First-principles data

Crystal  System  Functional  Remark  Energy of reaction, separated reactants to product [eV]
Si0.5Ge0.5(100)-(2×1), with one F on each dimer atom  etch step (*Ge)2SiF2 + F(g) → (*Ge)SiF3 + *Ge• (F• breaking the Si-Ge back bond, from the Si side; once the site has reacted with 1 F2), at a site where one Si atom starts bonded to F at 1.58, F at 1.59, Ge at 2.37, Ge at 2.37 Å, 1.22 nm² cell  rev-vdW-DF2//r²SCAN+rVV10  not checked against measurements; a structure isn't fully relaxed; its electronic state is in doubt; one random arrangement of the alloy  -4.45